Computed values

MgAg3B in P63/mmc by r2SCAN → density of states within about 0.2 eV of the Fermi energy 0.152 states/eV per atom
BaCo2Ge2 in I4/mmm by PBEsol+U → density of states within about 0.2 eV of the Fermi energy 0.404 states/eV per atom
Y3Li2Ag in P4/mmm by r2SCAN → density of states within about 0.2 eV of the Fermi energy 0.822 states/eV per atom, isotropically averaged Drude plasma energy 3.759 eV, intraband plasma frequency ω_p (E ∥ ab) 4.053 eV, intraband plasma frequency ω_p (E ∥ c) 3.088 eV, product of resistivity and electron mean free path, averaged over directions 15.38 10⁻¹⁶ Ω m², ρλ perpendicular to the c-axis 13.46 10⁻¹⁶ Ω m²
BaIn2O2 in I41/amd, on the lattice of BaAu2O2 by PBEsol → density of states within about 0.2 eV of the Fermi energy 0.625 states/eV per atom
Zr2V2CN in P2/m by r2SCAN+D3(BJ) → density of states within about 0.2 eV of the Fermi energy 0.559 states/eV per atom, Hill shear modulus 99.63 GPa, modulus of elasticity (Hill average) 253.5 GPa, Poisson's ratio (Hill) 0.272, longitudinal wave velocity of the polycrystalline aggregate 7.052 km s⁻¹, S-wave velocity of the polycrystalline material 3.944 km s⁻¹
V2Ru in P-3m1, fixed Ta2Ru cell by PBEsol → density of states within about 0.2 eV of the Fermi energy 0.796 states/eV per atom, isotropically averaged Drude plasma energy 3.784 eV, intraband plasma frequency ω_p (E ∥ ab) 3.659 eV, intraband plasma frequency ω_p (E ∥ c) 4.021 eV, product of resistivity and electron mean free path, averaged over directions 14.04 10⁻¹⁶ Ω m², ρλ perpendicular to the c-axis 14.84 10⁻¹⁶ Ω m²
W2IrRh in I4/mmm by r2SCAN → density of states within about 0.2 eV of the Fermi energy 0.416 states/eV per atom, avg. Fermi velocity v_F 7.716 10⁵ m/s, isotropically averaged Drude plasma energy 7.081 eV, intraband plasma frequency ω_p (E ∥ ab) 7.298 eV, intraband plasma frequency ω_p (E ∥ c) 6.627 eV, product of resistivity and electron mean free path, averaged over directions 8.424 10⁻¹⁶ Ω m²
CaMn2Si2N in I4/mmm by MS2 (remark: not the ground state) → density of states within about 0.2 eV of the Fermi energy 0.651 states/eV per atom, spin polarization near E_F -28.76 %, maximum atom-resolved spin moment 2.348 μ_B
NiB2 in Pmmn by LDA → density of states within about 0.2 eV of the Fermi energy 0.354 states/eV per atom
BaPdCuGa in R3m, under biaxial strain of -1.5% in the (0001) plane by HSE06 → density of states within about 0.2 eV of the Fermi energy 0.569 states/eV per atom, avg. Fermi velocity v_F 5.730 10⁵ m/s, mean in-plane stress (negative in compression) -2.359 GPa
NiCu in Pmma, fixed PtCu cell by PBEsol → density of states within about 0.2 eV of the Fermi energy 1.591 states/eV per atom, avg. Fermi velocity v_F 1.619 10⁵ m/s, spin polarization near E_F -64.50 %, maximum atom-resolved spin moment 0.350 μ_B
B2 NiMn in Pm-3m, +1.5% uniaxial strain along [111] by PBEsol → density of states within about 0.2 eV of the Fermi energy 0.787 states/eV per atom, avg. Fermi velocity v_F 3.235 10⁵ m/s, spin polarization near E_F -64.88 %, maximum atom-resolved spin moment 3.434 μ_B, strain energy per atom 2.294 meV/atom, axial stress under uniaxial loading (tensile positive) 4.057 GPa
ZnTiTa in P4/nmm by HSE12s → density of states within about 0.2 eV of the Fermi energy 0.512 states/eV per atom
CuNiCo4 in F-43m by r2SCAN+rVV10 → density of states within about 0.2 eV of the Fermi energy 0.912 states/eV per atom, spin polarization near E_F -70.61 %, maximum atom-resolved spin moment 1.995 μ_B
Sc3ZnAl2 in P4/mmm, +3% biaxial strain in the (110) plane, other dimensions held by HSE06 → density of states within about 0.2 eV of the Fermi energy 0.422 states/eV per atom, strain energy per atom 20.66 meV/atom, mean in-plane stress (negative in compression) 5.386 GPa
AuYTe2 in R3m by r2SCAN+D3(BJ) → density of states within about 0.2 eV of the Fermi energy 0.430 states/eV per atom, avg. Fermi velocity v_F 1.407 10⁵ m/s
MgLa2Y in P4mm by PBEsol → density of states within about 0.2 eV of the Fermi energy 1.253 states/eV per atom, avg. Fermi velocity v_F 2.853 10⁵ m/s, Hill shear modulus 21.27 GPa, modulus of elasticity (Hill average) 52.63 GPa, elastic constant C11 60.84 GPa, elastic constant C12 10.67 GPa
ScInSb2Te6 in R3m by r2SCAN+rVV10 → density of states within about 0.2 eV of the Fermi energy 0.170 states/eV per atom
Zn2LaSi2 in P4/mmm, fixed Mg2LaSi2 cell by WC → density of states within about 0.2 eV of the Fermi energy 0.318 states/eV per atom
MgYPdRh in F-43m, fixed MgYPdAg cell by r2SCAN → density of states within about 0.2 eV of the Fermi energy 0.470 states/eV per atom, avg. Fermi velocity v_F 4.883 10⁵ m/s, isotropically averaged Drude plasma energy 4.438 eV, product of resistivity and electron mean free path, averaged over directions 13.70 10⁻¹⁶ Ω m²
strontium digallide in P6/mmm, fixed LaGa2 cell by HSE06 → density of states within about 0.2 eV of the Fermi energy 0.416 states/eV per atom, avg. Fermi velocity v_F 5.580 10⁵ m/s
Sc3S4 in I4/mmm, (100) in-plane biaxial strain of +1.6%, no out-of-plane cell relaxation by r2SCAN → density of states within about 0.2 eV of the Fermi energy 0.286 states/eV per atom, strain energy per atom 6.976 meV/atom, mean in-plane stress (negative in compression) 3.359 GPa
Au2CoSnS4 in I-42m by LDA → density of states within about 0.2 eV of the Fermi energy 0.629 states/eV per atom
anti-CdI2-type dititanium monoxide, +1.5% shear, axes [11-20] and [1-100] by GFN1-xTB (tight binding) → density of states within about 0.2 eV of the Fermi energy 2.290 states/eV per atom, avg. Fermi velocity v_F 0.797 10⁵ m/s, strain energy per atom 0.564 meV/atom, τ 0.985 GPa